Relaxed structures from a DFT study of these cases:
- an As vacancy with added H near the interface of Al2O3 on As-terminated GaAs(001)
- an As vacancy near the interface of Al2O3 on As-terminated GaAs(001)

They can include metastable forms and reference structures, such as a clean host or a free molecule. Learned potentials proposed many of the starting structures, and made any amorphous part.

A periodic cell (Al56As55Ga48H5O78, charge +1, net moment 1 μB), relaxed in r2SCAN:
242
Lattice="11.3358 0 0 0 11.3358 0 -0.0883 -0.3394 31.3893" pbc="T T T"
As 9.625 3.472 0.05
As 3.629 3.523 0.278
As 1.115 6.531 0.268
As 7.547 7.321 0.312
As 0.873 0.412 0.378
H 0.05 5.478 0.525
As 10.331 10.032 0.563
As 4.857 10.164 0.739
As 6.567 0.598 0.917
Ga 8.583 5.295 1.39
Ga 11.167 2.53 1.619
Ga 5.383 2.686 1.749
Ga 2.705 5.283 1.685
Ga 0.04 8.082 1.804
Ga 5.901 8.194 1.872
Ga 2.758 11.034 1.88
Ga 8.578 10.955 2.075
As 7.072 3.991 2.991
As 4.235 6.757 3.035
As 1.315 3.868 3.148
As 9.841 6.696 3.114
As 1.442 9.5 3.243
As 4.124 1.181 3.278
As 9.936 1.18 3.288
As 7.144 9.556 3.446
Ga 5.647 5.347 4.474
Ga 11.27 5.316 4.543
Ga 8.409 2.595 4.556
Ga 2.87 8.091 4.599
Ga 0.003 10.99 4.614
Ga 5.604 11.057 4.646
Ga 2.711 2.563 4.666
Ga 8.551 8.064 4.7
As 7.047 1.146 6.006
As 4.221 3.976 5.979
As 9.847 3.951 6.012
As 1.392 6.708 5.981
As 7.021 6.706 6.021
As 4.21 9.585 6.019
As 9.935 9.573 6.038
As 1.368 1.079 6.06
Ga 11.26 2.507 7.414
Ga 5.616 2.55 7.4
Ga 2.802 5.344 7.427
Ga 8.444 5.334 7.444
Ga 0.02 8.155 7.41
Ga 5.641 8.179 7.412
Ga 2.801 11.002 7.447
Ga 8.476 11.024 7.393
As 4.224 1.118 8.826
As 9.867 1.096 8.848
As 1.364 3.916 8.826
As 4.209 6.784 8.837
As 9.889 6.771 8.812
As 7.058 9.608 8.817
As 7.026 3.928 8.854
As 1.389 9.574 8.853
Ga 2.786 2.51 10.241
Ga 8.451 2.522 10.249
Ga 11.272 5.337 10.22
Ga 5.621 5.371 10.237
Ga 8.488 8.196 10.219
Ga 5.652 11.043 10.223
Ga 11.29 10.99 10.236
Ga 2.808 8.187 10.269
As 1.373 1.065 11.636
As 4.197 3.971 11.646
As 1.358 6.74 11.642
As 7.074 6.777 11.643
As 4.225 9.647 11.644
As 7.07 1.099 11.678
As 9.826 3.977 11.667
As 9.859 9.599 11.681
Ga 11.235 2.482 12.963
Ga 5.649 2.57 13.012
Ga 11.274 8.14 13.041
Ga 5.691 8.247 12.982
Ga 2.741 5.335 13.082
Ga 8.417 5.386 13.145
Ga 2.811 11.035 13.092
Ga 8.492 11.045 13.131
As 4.239 1.213 14.43
As 1.316 3.809 14.405
As 4.236 6.893 14.397
As 1.368 9.53 14.435
As 9.936 1.135 14.502
As 6.991 9.619 14.536
As 7.037 3.902 14.579
As 9.911 6.747 14.594
Ga 5.188 5.069 15.622
Ga 8.79 8.563 15.782
Ga 5.642 -0.138 15.892
Ga 2.751 2.489 15.926
Ga 11.208 5.078 15.906
Ga 2.828 8.234 15.911
Ga 0.132 11.052 15.873
Ga 8.489 2.445 16.042
As 1.907 6.12 16.966
As 3.729 10.223 17.168
As 9.573 10.295 17.177
As 1.873 0.638 17.381
As 3.683 4.384 17.367
As 6.997 1.105 17.509
As 10.015 3.676 17.457
H 5.897 2.194 17.626
H 1.497 6.361 18.397
H 7.26 6.158 18.474
Al 8.621 5.184 18.735
Al 10.036 9.827 19.452
Al 4.255 10.246 19.548
Al 6.441 7.393 19.643
O 9.756 6.071 19.729
O 10.902 8.312 19.944
O 5.341 0.284 20.116
O 5.058 8.759 20.124
O 8.405 10.123 20.124
O 2.248 7.463 20.25
O 2.563 10.311 20.17
O 2.738 1.957 20.283
O 8.228 4.279 20.261
Al 7.262 0.087 20.394
O 5.495 3.228 20.445
O 5.155 6.239 20.421
Al 1.198 9.048 20.405
O 0.064 10.635 20.424
Al 1.483 0.546 20.466
O 8.256 1.562 20.6
Al 4.454 1.78 20.61
O 0.268 1.939 20.629
O 0.384 4.605 20.644
Al 3.97 7.524 20.725
O 2.874 4.655 20.811
Al 1.579 5.882 20.827
O 7.773 7.706 20.785
Al 7.247 3.023 20.875
Al 9.611 7.39 20.94
Al 1.555 3.24 20.972
Al 9.927 4.724 20.99
Al 4.628 4.697 21.156
Al 9.998 1.63 21.324
Al 7.87 9.171 21.889
O 9.733 3.228 22.126
O 9.774 6.036 22.21
O 9.617 8.875 22.153
O 1.071 9.023 22.18
O 7.218 10.866 22.169
O 1.785 0.595 22.315
O 4.41 1.669 22.375
Al 10.941 10.09 22.424
O 10.153 0.368 22.524
O 1.339 6.338 22.536
O 3.773 7.662 22.465
O 7.024 2.862 22.641
O 1.503 3.418 22.91
O 4.875 4.523 22.869
Al 2.085 7.886 23.042
O 4.148 10.204 22.953
Al 3.419 0.356 23.056
O 6.691 8.47 23.175
Al 4.949 8.767 23.269
Al 5.462 2.561 23.487
Al 8.591 3.026 23.465
Al 1.362 1.777 23.608
Al 1.325 5.033 23.737
Al 7.529 0.184 23.801
Al 9.553 5.909 23.934
O 11.227 10.304 24.217
O 8.651 1.51 24.275
O 6.02 0.904 24.392
O 8.505 4.484 24.394
O 2.759 1.103 24.526
O 8.764 7.369 24.475
Al 10.066 0.378 24.578
O -0.022 1.779 24.638
Al 4.618 5.039 24.606
O 2.777 5.583 24.611
O 8.678 10.376 24.591
O 11.116 5.343 24.678
O 2.075 8.466 24.694
Al 6.749 7.636 24.838
O 4.941 8.215 24.948
O 4.945 3.296 24.967
O 6.299 5.906 25.041
Al 9.129 8.852 25.375
Al 0.795 9.493 25.434
Al 3.507 8.973 25.824
Al 7.512 4.87 25.861
Al 5.619 0.337 26.029
O 4.259 10.568 25.972
Al 2.865 0.523 26.218
O 7.574 8.493 26.283
O 10.74 8.717 26.316
Al -0.008 1.966 26.423
Al 2.752 6.008 26.403
O 1.916 10.331 26.431
O 10.316 0.488 26.526
O 4.173 5.023 26.51
Al 10.836 5.106 26.516
O 9.001 5.609 26.622
Al 4.739 3.365 26.744
O 1.721 1.86 26.838
O 7.008 0.035 26.945
O 4.471 1.493 26.858
O 10.62 3.449 26.987
O 6.567 3.803 26.975
O 1.157 5.588 26.983
O 3.183 7.66 26.985
Al 7.709 8.381 28.009
Al 11.121 8.658 28.135
Al 10.337 0.291 28.299
O 3.766 3.135 28.438
Al 8.843 5.646 28.401
O 7.423 6.714 28.502
Al 1.742 2.349 28.585
O 9.406 8.579 28.638
Al 6.954 0.119 28.662
O 11.213 1.751 28.736
Al 6.828 3.552 28.75
O 10.563 5.505 28.665
O 1.054 7.602 28.699
O 0.199 10.316 28.687
Al 4.456 1.38 28.765
Al 2.972 7.692 28.778
O 8.497 4.008 28.886
Al 1.06 5.722 28.919
O 5.151 -0.256 28.999
O 6.248 1.912 29.007
O 8.809 -0.009 29.135
O 2.673 0.872 29.082
Al 10.549 3.518 29.071
O 2.924 5.881 29.091
O 1.07 3.879 29.163
O 7.105 9.515 29.243
O 4.851 7.772 29.305
O 5.676 4.838 29.414
O 2.955 9.413 29.39
Al 3.917 4.475 29.643
Al 1.761 10.727 29.563
Al 4.774 9.531 29.744
Al 6.111 6.551 29.753
Al 8.798 9.702 29.979
H 6.854 0.426 30.852

A periodic cell (Al56As55Ga48H5O78, charge +2), relaxed in r2SCAN:
242
Lattice="11.3358 0 0 0 11.3358 0 -0.0883 -0.3394 31.3893" pbc="T T T"
As 10.145 4.032 0.232
As 3.606 3.545 0.286
As 1.146 6.556 0.307
As 7.519 7.343 0.331
As 0.864 0.404 0.388
H 11.306 5.27 0.429
As 10.312 10.029 0.568
As 4.838 10.157 0.746
As 6.543 0.585 0.932
Ga 8.496 5.433 1.572
Ga 11.295 2.477 1.722
Ga 5.35 2.677 1.748
Ga 2.721 5.291 1.718
Ga 0.037 8.089 1.821
Ga 5.884 8.211 1.9
Ga 2.758 11.035 1.9
Ga 8.562 10.94 2.085
As 7.058 3.964 3.013
As 4.238 6.77 3.069
As 1.364 3.881 3.224
As 9.867 6.737 3.199
As 4.13 1.179 3.303
As 9.914 1.187 3.292
As 1.452 9.499 3.261
As 7.145 9.556 3.475
Ga 5.659 5.362 4.509
Ga 8.425 2.613 4.601
Ga 11.29 5.317 4.608
Ga 2.881 8.1 4.639
Ga 0.022 11.004 4.626
Ga 2.759 2.563 4.729
Ga 5.62 11.067 4.677
Ga 8.564 8.105 4.767
As 7.071 1.149 6.032
As 4.267 3.982 6.016
As 9.867 3.952 6.049
As 1.419 6.715 6.017
As 7.05 6.706 6.048
As 4.231 9.59 6.044
As 1.39 1.078 6.081
As 9.967 9.603 6.072
Ga 11.291 2.506 7.449
Ga 5.656 2.556 7.447
Ga 0.05 8.168 7.449
Ga 5.673 8.186 7.44
Ga 8.507 11.039 7.435
Ga 8.47 5.338 7.492
Ga 2.84 5.351 7.464
Ga 2.826 11.005 7.482
As 4.262 1.116 8.849
As 1.405 3.914 8.84
As 9.923 6.781 8.838
As 7.094 9.611 8.835
As 9.907 1.098 8.875
As 7.07 3.921 8.894
As 4.261 6.783 8.853
As 1.43 9.574 8.883
Ga -0.016 5.341 10.243
Ga 2.827 2.514 10.268
Ga 8.497 2.507 10.297
Ga 5.669 5.376 10.274
Ga 2.874 8.191 10.291
Ga 8.523 8.204 10.255
Ga -0.009 10.99 10.268
Ga 5.7 11.049 10.258
As 1.422 1.062 11.649
As 1.435 6.735 11.634
As 7.132 1.072 11.722
As 4.246 3.967 11.66
As 9.877 3.975 11.679
As 7.12 6.779 11.669
As 4.291 9.643 11.666
As 9.898 9.607 11.705
Ga 11.28 2.474 12.979
Ga 5.71 2.57 13.024
Ga 0.016 8.144 13.012
Ga 5.762 8.26 13.035
Ga 2.799 5.336 13.106
Ga 2.875 11.039 13.105
Ga 8.495 5.402 13.169
Ga 8.527 11 13.227
As 4.322 1.199 14.434
As 1.386 3.783 14.406
As 4.29 6.893 14.412
As 1.421 9.539 14.412
As 9.982 1.147 14.536
As 10.036 6.766 14.531
As 7.087 3.915 14.58
As 7.094 9.525 14.639
Ga 5.255 5.083 15.663
Ga 2.837 2.485 15.925
Ga 11.27 5.077 15.867
Ga 2.863 8.247 15.901
Ga 0.197 11.051 15.873
Ga 5.704 11.15 15.894
Ga 8.843 8.33 15.995
Ga 8.522 2.473 16.066
As 1.951 6.127 16.952
As 9.684 10.246 17.143
H 8.338 7.202 17.157
As 3.754 10.229 17.157
As 1.936 0.647 17.349
As 3.726 4.389 17.379
As 7.05 1.072 17.504
As 9.938 3.844 17.481
H 5.951 2.153 17.648
Al 8.645 5.789 18.188
H 1.531 6.378 18.379
Al 10.02 9.832 19.44
Al 4.207 10.268 19.558
O 9.618 6.115 19.665
O 10.934 8.305 19.925
O 5.297 0.326 20.066
Al 7.025 6.207 20.12
O 8.355 10.108 20.082
O 2.499 10.393 20.134
O 2.313 7.483 20.237
O 4.973 8.89 20.226
Al 7.22 0.12 20.311
O 2.67 1.988 20.287
Al 1.423 0.58 20.443
Al 1.231 9.059 20.383
O 0.011 10.655 20.436
O 8.179 1.661 20.527
O 5.406 3.204 20.47
O 5.232 6.112 20.535
Al 4.382 1.759 20.61
O 0.201 1.971 20.57
O 0.312 4.677 20.59
Al 4.106 7.507 20.679
O 2.803 4.663 20.782
O 7.825 4.67 20.767
Al 1.554 5.934 20.792
Al 7.145 3.09 20.944
Al 1.466 3.287 20.915
Al 9.807 4.794 20.909
O 7.825 7.595 20.894
Al 9.664 7.444 20.962
Al 4.52 4.625 21.203
Al 9.931 1.664 21.262
Al 7.827 9.178 21.794
O 9.631 3.269 22.027
O 9.606 8.944 22.109
O 7.19 10.898 22.107
O 9.868 6.08 22.17
O 1.076 9.054 22.154
O 1.696 0.602 22.303
O 4.346 1.592 22.378
O 3.812 7.597 22.44
Al 10.94 10.153 22.363
O 10.101 0.424 22.492
O 1.352 6.377 22.512
O 6.949 2.764 22.685
O 1.439 3.441 22.863
O 4.78 4.416 22.9
Al 3.315 0.315 23.05
Al 2.128 7.927 22.985
O 3.957 10.122 23.091
O 6.684 8.516 23.157
Al 4.937 8.759 23.211
Al 8.538 3.028 23.422
Al 5.39 2.479 23.509
Al 1.316 1.81 23.572
Al 7.498 0.19 23.749
Al 1.311 5.058 23.68
Al 9.547 5.92 23.866
O 11.205 10.342 24.173
O 8.612 1.527 24.269
O 8.498 4.498 24.346
O 5.972 0.833 24.394
O 8.746 7.359 24.442
Al 10.026 0.396 24.527
O 2.697 1.118 24.518
O -0.066 1.813 24.608
Al 4.591 4.994 24.604
O 11.099 5.348 24.637
O 2.755 5.543 24.603
O 8.652 10.395 24.57
O 2.058 8.451 24.672
Al 6.731 7.633 24.795
O 4.946 8.204 24.914
O 4.96 3.26 24.999
O 6.273 5.892 25.01
Al 9.106 8.86 25.322
Al 0.774 9.502 25.372
Al 7.498 4.867 25.815
Al 3.515 8.933 25.759
Al 5.584 0.288 26.032
O 4.2 10.542 26.021
Al 2.815 0.507 26.202
O 7.569 8.472 26.26
O 10.72 8.727 26.272
Al -0.024 1.973 26.371
Al 10.82 5.111 26.432
Al 2.73 6 26.364
O 1.82 10.364 26.422
O 10.287 0.526 26.529
O 4.142 5.001 26.517
O 8.989 5.574 26.619
Al 4.733 3.349 26.754
O 4.451 1.474 26.869
O 1.684 1.858 26.853
O 6.972 -0.003 26.956
O 10.63 3.463 26.98
O 6.578 3.822 26.982
O 1.123 5.604 26.958
O 3.172 7.648 26.961
Al 7.715 8.377 27.983
Al 11.119 8.684 28.079
Al 10.317 0.319 28.291
Al 8.833 5.616 28.393
O 3.764 3.126 28.453
O 7.439 6.709 28.521
Al 1.724 2.347 28.587
O 9.412 8.595 28.613
Al 6.938 0.106 28.664
Al 6.834 3.543 28.738
O 10.545 5.499 28.696
O 1.034 7.609 28.683
Al 2.958 7.694 28.749
O 0.173 10.335 28.693
Al 4.443 1.369 28.755
O 11.161 1.78 28.801
Al 10.556 3.546 28.945
O 8.528 3.958 28.938
Al 1.044 5.731 28.859
O 5.142 -0.256 29.036
O 6.248 1.909 29.013
O 2.653 0.877 29.099
O 1.065 3.894 29.135
O 2.899 5.888 29.101
O 8.794 0.015 29.152
O 7.113 9.501 29.238
O 4.843 7.767 29.302
O 5.681 4.833 29.421
O 2.938 9.409 29.387
Al 1.746 10.725 29.54
Al 3.911 4.482 29.632
Al 6.108 6.551 29.746
Al 4.753 9.521 29.742
Al 8.808 9.707 29.947
H 6.835 0.404 30.866

A periodic cell (Al56As55Ga48H5O78, charge +2), relaxed in r2SCAN:
242
Lattice="11.3358 0 0 0 11.3358 0 -0.0883 -0.3394 31.3893" pbc="T T T"
As 10.145 4.005 0.226
As 3.615 3.534 0.276
As 1.151 6.539 0.305
As 7.521 7.319 0.333
As 0.865 0.384 0.391
H 11.308 5.249 0.42
As 10.314 10.007 0.561
As 4.842 10.134 0.745
As 6.545 0.563 0.937
Ga 8.495 5.399 1.568
Ga 11.292 2.455 1.723
Ga 2.719 5.268 1.719
Ga 5.349 2.655 1.751
Ga 0.035 8.057 1.824
Ga 5.884 8.181 1.901
Ga 2.76 11.006 1.902
Ga 8.564 10.91 2.089
As 7.061 3.932 3.02
As 4.24 6.738 3.077
As 1.368 3.85 3.227
As 9.865 6.701 3.202
As 4.131 1.148 3.305
As 9.919 1.154 3.298
As 1.451 9.467 3.262
As 7.146 9.522 3.479
Ga 5.66 5.324 4.517
Ga 8.425 2.572 4.609
Ga 11.288 5.28 4.614
Ga 2.878 8.064 4.645
Ga 0.022 10.965 4.634
Ga 2.759 2.526 4.736
Ga 5.619 11.03 4.685
Ga 8.561 8.062 4.773
As 7.072 1.106 6.043
As 4.27 3.938 6.027
As 1.42 6.673 6.026
As 1.393 1.035 6.09
As 9.869 3.909 6.06
As 7.051 6.661 6.061
As 4.232 9.548 6.054
As 9.97 9.555 6.079
Ga 8.508 10.988 7.443
Ga 5.656 2.509 7.463
Ga 11.291 2.457 7.46
Ga 2.842 5.305 7.473
Ga 8.471 5.288 7.508
Ga 0.05 8.118 7.464
Ga 5.675 8.14 7.452
Ga 2.826 10.957 7.497
As 7.099 9.56 8.848
As 9.911 1.042 8.886
As 4.265 1.062 8.867
As 1.408 3.862 8.85
As 7.075 3.862 8.916
As 4.266 6.729 8.868
As 9.921 6.728 8.857
As 1.433 9.52 8.901
Ga 8.501 2.436 10.32
Ga 2.825 2.459 10.283
Ga -0.014 5.281 10.256
Ga 5.677 5.324 10.291
Ga 2.883 8.134 10.309
Ga 8.523 8.153 10.278
Ga -0.012 10.931 10.287
Ga 5.708 10.994 10.275
As 1.431 6.679 11.645
As 1.424 0.999 11.669
As 4.251 3.907 11.675
As 9.883 3.902 11.697
As 7.125 6.724 11.693
As 4.308 9.582 11.686
As 9.898 9.554 11.734
As 7.147 0.99 11.758
Ga 11.282 2.401 13.008
Ga 5.72 2.501 13.028
Ga 0.008 8.079 13.03
Ga 2.791 5.275 13.108
Ga 5.787 8.216 13.075
Ga 2.89 10.978 13.116
Ga 8.52 5.349 13.181
Ga 8.525 10.9 13.304
As 4.346 1.125 14.45
As 1.398 3.709 14.426
As 4.274 6.842 14.407
As 1.429 9.48 14.418
As 9.974 1.087 14.593
As 7.091 3.86 14.578
As 10.033 6.716 14.554
As 7.139 9.38 14.742
Ga 5.238 5.019 15.621
Ga 2.86 2.417 15.932
Ga 11.274 5.019 15.858
Ga 2.864 8.19 15.917
Ga 0.212 10.965 15.9
Ga 5.727 11.055 15.901
Ga 8.516 2.45 16.1
Ga 8.778 8.032 16.269
As 1.963 6.061 16.963
As 9.683 10.126 17.12
As 3.76 10.174 17.175
As 1.946 0.594 17.363
As 3.75 4.333 17.376
As 7.052 1.014 17.515
As 9.87 3.901 17.522
H 5.953 2.089 17.675
Al 8.861 6.091 18
H 1.546 6.298 18.399
H 7.149 6.184 18.557
Al 10.032 9.865 19.432
Al 4.217 10.286 19.569
O 9.525 6.205 19.651
O 10.947 8.329 19.941
O 5.292 0.354 20.06
O 8.373 10.135 20.091
O 2.515 10.427 20.15
Al 7.047 6.248 20.215
O 2.329 7.526 20.229
O 4.996 8.918 20.25
Al 7.225 0.148 20.274
O 2.666 2.032 20.274
Al 1.427 0.618 20.42
Al 1.244 9.098 20.385
O 0.023 10.685 20.424
O 8.176 1.692 20.507
O 0.197 2.01 20.544
O 5.4 3.233 20.456
O 0.297 4.732 20.545
O 5.251 6.141 20.541
Al 4.376 1.787 20.598
O 7.806 4.692 20.695
Al 4.116 7.538 20.686
O 2.797 4.706 20.763
Al 9.789 4.834 20.845
Al 1.55 5.981 20.764
Al 7.139 3.11 20.924
Al 1.454 3.33 20.89
O 7.816 7.651 20.916
Al 9.666 7.502 20.98
Al 9.927 1.703 21.239
Al 4.512 4.651 21.191
Al 7.83 9.236 21.809
O 9.612 3.315 21.988
O 9.845 6.102 22.139
O 9.611 8.987 22.122
O 7.19 10.945 22.094
O 1.082 9.091 22.154
O 1.689 0.641 22.286
O 4.344 1.621 22.366
O 3.814 7.621 22.443
Al 10.953 10.2 22.356
O 10.107 0.468 22.475
O 1.342 6.41 22.489
O 6.946 2.808 22.668
O 1.425 3.479 22.835
O 4.774 4.45 22.887
Al 3.305 0.347 23.034
Al 2.126 7.952 22.979
O 3.941 10.151 23.086
O 6.68 8.566 23.169
Al 4.929 8.796 23.217
Al 8.54 3.065 23.401
Al 5.39 2.506 23.499
Al 1.311 1.848 23.556
Al 7.502 0.229 23.737
Al 1.305 5.092 23.659
Al 9.544 5.951 23.846
O 11.214 10.39 24.164
O 8.617 1.566 24.25
O 8.494 4.532 24.329
O 5.979 0.872 24.385
O 8.749 7.39 24.428
Al 10.029 0.435 24.523
O 2.693 1.152 24.503
O -0.065 1.856 24.6
Al 4.584 5.023 24.594
O 11.095 5.378 24.617
O 2.747 5.572 24.586
O 8.656 10.431 24.559
O 2.046 8.462 24.665
Al 6.715 7.67 24.801
O 4.93 8.237 24.917
O 4.956 3.291 24.986
O 6.269 5.925 25.002
Al 9.102 8.891 25.311
Al 0.771 9.527 25.357
Al 7.496 4.898 25.805
Al 3.492 8.979 25.765
Al 5.595 0.324 26.025
O 4.215 10.578 26.005
Al 2.827 0.535 26.185
Al 2.722 6.032 26.35
O 7.569 8.499 26.254
O 10.719 8.759 26.259
Al -0.017 2.001 26.366
Al 10.818 5.134 26.414
O 1.854 10.365 26.394
O 10.294 0.551 26.513
O 4.133 5.028 26.501
O 8.991 5.599 26.611
Al 4.73 3.378 26.744
O 1.69 1.873 26.841
O 4.458 1.504 26.86
O 1.116 5.632 26.946
O 6.981 0.028 26.951
O 10.632 3.489 26.968
O 6.575 3.849 26.971
O 3.165 7.676 26.956
Al 7.718 8.395 27.979
Al 11.123 8.703 28.07
Al 10.323 0.339 28.276
O 3.757 3.147 28.444
Al 8.836 5.634 28.388
O 7.44 6.728 28.513
Al 1.735 2.368 28.577
O 9.416 8.614 28.601
Al 6.942 0.127 28.661
Al 6.834 3.563 28.727
O 10.544 5.516 28.701
O 1.033 7.628 28.68
Al 2.961 7.71 28.745
O 0.183 10.356 28.672
Al 4.446 1.389 28.751
O 11.169 1.8 28.779
Al 10.559 3.564 28.94
O 8.527 3.976 28.925
Al 1.043 5.749 28.856
O 5.146 -0.239 29.031
O 6.249 1.929 29.007
O 8.803 0.035 29.142
O 2.656 0.893 29.09
O 1.069 3.912 29.122
O 2.899 5.905 29.095
O 7.122 9.522 29.233
O 4.849 7.784 29.292
O 5.677 4.849 29.408
O 2.943 9.426 29.378
Al 1.749 10.742 29.537
Al 3.909 4.497 29.631
Al 6.109 6.563 29.74
Al 4.756 9.537 29.737
Al 8.818 9.729 29.937
H 6.843 0.379 30.87

A periodic cell (Al56As55Ga48H5O78, charge +2), relaxed in r2SCAN:
242
Lattice="11.3358 0 0 0 11.3358 0 -0.0883 -0.3394 31.3893" pbc="T T T"
As 9.615 3.473 0.054
As 3.612 3.511 0.292
As 1.097 6.524 0.272
As 7.553 7.339 0.314
As 0.868 0.428 0.384
H 0.035 5.476 0.554
As 10.335 10.047 0.575
As 4.856 10.18 0.746
As 6.567 0.609 0.915
Ga 8.584 5.31 1.381
Ga 11.166 2.546 1.618
Ga 5.383 2.695 1.743
Ga 2.703 5.293 1.68
Ga 0.04 8.098 1.796
Ga 5.902 8.211 1.869
Ga 2.757 11.052 1.876
Ga 8.576 10.972 2.074
As 7.068 4.01 2.972
As 4.232 6.774 3.019
As 1.31 3.887 3.142
As 9.84 6.716 3.099
As 1.441 9.517 3.231
As 4.122 1.199 3.27
As 9.932 1.199 3.281
As 7.142 9.575 3.441
Ga 8.402 2.621 4.532
Ga 11.266 5.341 4.524
Ga 5.644 5.366 4.45
Ga 2.709 2.584 4.649
Ga 2.87 8.11 4.578
Ga 0.002 11.009 4.593
Ga 5.6 11.079 4.628
Ga 8.553 8.082 4.682
As 1.363 1.102 6.036
As 7.04 1.173 5.982
As 4.218 4.001 5.955
As 9.835 3.984 5.983
As 1.387 6.736 5.959
As 7.018 6.727 5.995
As 4.205 9.609 5.994
As 9.933 9.597 6.016
Ga 11.248 2.54 7.363
Ga 5.61 2.577 7.37
Ga 2.8 5.372 7.39
Ga 8.438 5.363 7.417
Ga 0.02 8.184 7.382
Ga 5.641 8.205 7.367
Ga 2.798 11.028 7.415
Ga 8.472 11.053 7.354
As 4.217 1.146 8.796
As 9.86 1.136 8.799
As 1.348 3.947 8.775
As 7.017 3.957 8.826
As 4.209 6.818 8.792
As 9.884 6.806 8.783
As 1.387 9.608 8.826
As 7.052 9.636 8.772
Ga 2.757 2.541 10.18
Ga 8.445 2.549 10.204
Ga 5.61 5.407 10.189
Ga 11.273 5.37 10.172
Ga 2.82 8.219 10.219
Ga 8.485 8.241 10.172
Ga 11.286 11.046 10.176
Ga 5.649 11.064 10.173
As 1.36 1.108 11.601
As 7.065 1.119 11.629
As 4.152 4.014 11.574
As 9.827 4.005 11.618
As 1.368 6.775 11.587
As 7.066 6.82 11.59
As 4.223 9.682 11.608
As 9.848 9.676 11.618
Ga 11.222 2.523 12.927
Ga 5.583 2.58 12.885
Ga -0.036 8.233 12.916
Ga 5.697 8.288 12.936
Ga 2.732 5.373 13.046
Ga 2.803 11.075 13.041
Ga 8.416 5.422 13.061
Ga 8.49 11.092 13.105
As 4.225 1.248 14.376
As 1.312 3.827 14.392
As 6.96 3.91 14.411
As 4.243 6.928 14.354
As 9.948 6.855 14.432
As 1.365 9.579 14.386
As 9.955 1.177 14.501
As 6.997 9.647 14.508
Ga 5.17 5.08 15.56
Ga 8.846 8.619 15.709
Ga 5.644 -0.088 15.827
Ga -0.028 5.297 15.77
Ga 2.847 8.298 15.84
Ga 8.33 2.424 15.874
Ga 2.765 2.509 15.908
Ga 0.146 11.063 15.874
H 8.539 5.262 16.162
As 9.386 4.366 17.036
As 1.954 6.199 16.953
As 3.756 10.257 17.135
As 9.599 10.297 17.186
As 3.691 4.421 17.343
As 1.916 0.638 17.372
As 6.968 1.162 17.461
H 5.868 2.253 17.53
H 1.479 6.43 18.362
Al 8.298 5.536 18.951
Al 10.072 9.813 19.469
Al 4.314 10.189 19.525
O 9.709 6.12 19.809
Al 6.509 7.203 19.855
O 10.922 8.303 20.002
O 5.114 8.625 19.969
O 5.4 0.221 20.135
O 8.452 10.12 20.122
O 2.629 10.262 20.173
O 2.76 1.923 20.293
O 8.212 4.281 20.271
O 2.259 7.429 20.262
Al 1.231 9.031 20.431
O 0.123 10.621 20.413
Al 7.31 0.037 20.494
Al 1.515 0.526 20.474
O 5.491 3.188 20.463
O 8.263 1.546 20.608
Al 4.477 1.719 20.63
O 0.272 1.925 20.601
O 0.364 4.593 20.619
O 5.129 6.182 20.555
Al 3.976 7.508 20.746
O 2.852 4.612 20.825
Al 1.572 5.859 20.849
Al 7.248 3.004 20.891
Al 1.549 3.219 20.985
Al 9.909 4.74 21.008
Al 9.643 7.422 21.049
O 7.776 7.734 20.982
Al 4.593 4.624 21.21
Al 10.012 1.624 21.338
O 9.726 3.224 22.125
Al 7.904 9.149 22.093
O 9.668 8.892 22.238
O 1.107 9.02 22.204
O 7.271 10.847 22.242
O 1.788 0.58 22.325
O 9.799 6.025 22.268
O 4.421 1.642 22.393
O 10.194 0.371 22.533
O 3.779 7.688 22.481
Al 10.999 10.106 22.469
O 1.346 6.316 22.556
O 7.027 2.839 22.657
O 1.484 3.4 22.916
O 4.854 4.454 22.915
O 4.193 10.211 22.936
Al 3.422 0.339 23.08
Al 2.089 7.862 23.078
O 6.676 8.494 23.303
Al 4.929 8.769 23.355
Al 5.457 2.556 23.513
Al 8.595 3.013 23.481
Al 1.355 1.759 23.63
Al 1.314 5.012 23.769
Al 7.54 0.184 23.88
Al 9.55 5.892 23.992
O 8.672 1.5 24.299
O -0.064 10.332 24.251
O 6.024 0.901 24.424
O 8.495 4.465 24.414
O 2.75 1.081 24.544
O 8.76 7.359 24.509
Al 10.086 0.373 24.624
O 2.771 5.566 24.634
O 8.702 10.358 24.622
O -0.019 1.784 24.672
Al 4.604 5.007 24.651
O 11.116 5.325 24.718
O 2.065 8.448 24.725
Al 6.709 7.617 24.927
O 4.94 3.267 25.007
O 4.898 8.182 25.014
O 6.284 5.881 25.073
Al 9.117 8.829 25.424
Al 0.793 9.48 25.474
Al 7.503 4.84 25.889
Al 3.473 8.973 25.888
O 4.261 10.56 25.967
Al 5.613 0.332 26.059
Al 2.867 0.513 26.243
O 7.56 8.482 26.327
O 10.734 8.71 26.345
Al 2.748 5.998 26.434
O 10.324 0.472 26.548
Al -0.007 1.958 26.464
O 4.163 5.005 26.537
O 1.94 10.297 26.467
Al 10.834 5.098 26.565
O 8.987 5.595 26.636
Al 4.73 3.346 26.783
O 4.461 1.475 26.888
O 1.725 1.845 26.862
O 7.014 0.027 26.956
O 10.607 3.437 27.016
O 6.557 3.784 27.006
O 1.16 5.571 27.013
O 3.166 7.645 27.027
Al 7.699 8.366 28.054
Al 11.113 8.641 28.172
Al 10.336 0.272 28.322
Al 8.832 5.633 28.418
O 3.758 3.12 28.464
O 7.409 6.695 28.52
Al 1.746 2.339 28.612
Al 6.952 0.107 28.676
O 11.214 1.735 28.743
O 10.557 5.5 28.658
O 1.047 7.588 28.732
O 9.397 8.565 28.668
O 0.199 10.301 28.706
Al 4.45 1.363 28.794
Al 6.823 3.537 28.78
Al 2.963 7.676 28.818
O 8.491 3.996 28.902
O 5.147 -0.275 28.996
O 6.241 1.896 29.029
Al 1.055 5.709 28.951
O 2.672 0.858 29.107
Al 10.541 3.5 29.084
O 2.92 5.866 29.123
O 8.804 -0.024 29.151
O 1.06 3.865 29.185
O 4.845 7.758 29.329
O 7.095 9.509 29.271
O 5.671 4.822 29.444
O 2.952 9.401 29.415
Al 1.759 10.714 29.586
Al 3.911 4.461 29.67
Al 6.102 6.536 29.776
Al 4.775 9.519 29.758
Al 8.788 9.693 30.01
H 6.85 0.439 30.849
